Computed values

PBE0-D3(BJ) run on gas-phase reaction Si(NMe2)4 + HF → SiF(NMe2)3 + HNMe2 (remark: not checked against measurements) finished: reaction enthalpy at 298 K = -86.7 kJ/mol, reaction entropy at 298 K and 1 bar = 54 J/(mol K)
ωB97M(2)//PBE0-D3(BJ) run on gas-phase reaction AlH2(dmap) → AlH(dmap) + H, dmap: 1-dimethylamino-2-propoxide (remark: not checked against measurements) finished: reaction enthalpy at 298 K = 373.3 kJ/mol